Computed values

crystal  symmetry  system  method  remark  highest Γ-point phonon frequency [cm^-1]
Y4InAl2N7  R3m  -  DFT-PBEsol  without LO-TO splitting  643
ordered MgGe0.5Si0.5P2  #82  cell parameters taken from Mg2SnSiP4  hybrid DFT (HSE06)  without LO-TO splitting  440
In2Ga3BP6  #25  -  DFT-PBEsol  without LO-TO splitting  603
NiPd2In3  #164  -  hybrid DFT (HSE06)  without LO-TO splitting  172
CaRuGa2  #123  -  HSE12+SOC  without LO-TO splitting  238
MoPt3Zn2  #123  -  DFT-PBEsol  without LO-TO splitting  234
ordered W1.5Mo0.5Ru  #65  cell parameters taken from Nb3MoRu2  DFT-PBEsol  without LO-TO splitting  222
Y2RuCo3  #166  cell parameters taken from Sc2RuCo3  DFT (r2SCAN)  without LO-TO splitting  326
Nb8Tl  #69  -  SevenNet-l3i5 (machine-learned potential)  without LO-TO splitting  195
B4P3N  Imm2  +1% biaxial strain in the (010) plane  GFN1-xTB (tight binding)  without LO-TO splitting  1025
NiPtAl2  #123  uniaxial strain ∥ [001]: +1.6%  hybrid DFT (HSE06)  without LO-TO splitting  341
ordered AlTeBr0.25Cl0.25I0.5  #1  -  rVV10  without LO-TO splitting  481